When trigonal Cd3ZnSe4 (space group P3m1, no. 156) is calculated with Stillinger-Weber (force field), the volume is 26 Å³ per atom.